Calculated properties

- lead chloride, 2D sheet: PBEsol ionization potential 7.2 eV
- L12-ordered Fe3Pt(111) surface, 8.5 Å thick film: PBEsol spin polarisation near the Fermi level -60.18 %, largest spin moment on one atom 2.782 μB
- MgCdTe2 (space group R3m), (11-20) surface, 4.6 Å film: PBE electron affinity 3.3 eV
- hexagonal CoCu(11-20) surface (space group #187), 7.5 Å thick film: optB86b-vdW (remark: doubtful: it includes the strain energy of another functional's geometry) surface energy 2.3 J/m²